{"formula": "orthorhombic Cs4SCl2", "sg": "Cmmm", "xc": "DD-r²SCANH with spin-orbit coupling", "DD-r²SCANH Eg(min. direct) − Eg(fundamental) [eV]": 0.19}
{"formula": "rhombohedral MgGeF6", "sg": "R-3", "xc": "DD-r²SCANH with spin-orbit coupling", "DD-r²SCANH Eg(min. direct) − Eg(fundamental) [eV]": 0.00}
{"formula": "orthorhombic AcLaO2Te", "sg": "Pmmn", "xc": "DD-r²SCANH with spin-orbit coupling", "DD-r²SCANH Eg(min. direct) − Eg(fundamental) [eV]": 0.00}
{"formula": "pyrochlore Ti2Y2O7", "xc": "DD-r²SCANH with spin-orbit coupling", "DD-r²SCANH Eg(min. direct) − Eg(fundamental) [eV]": 0.00}
{"formula": "olivine-type ZnLi2Br4", "xc": "DD-r²SCANH with spin-orbit coupling", "DD-r²SCANH Eg(min. direct) − Eg(fundamental) [eV]": 0.00}
{"formula": "K2Se3", "sg": "Cmc21", "xc": "DD-r²SCANH with spin-orbit coupling", "DD-r²SCANH Eg(min. direct) − Eg(fundamental) [eV]": 0.10}
{"formula": "LiBa3Ta2O5(BO3)2F", "sg": "Amm2", "xc": "DD-r²SCANH with spin-orbit coupling", "DD-r²SCANH Eg(min. direct) − Eg(fundamental) [eV]": 0.06}
{"formula": "orthorhombic Si2P2S", "sg": "Cmc21", "xc": "DD-r²SCANH", "DD-r²SCANH Eg(min. direct) − Eg(fundamental) [eV]": 0.02}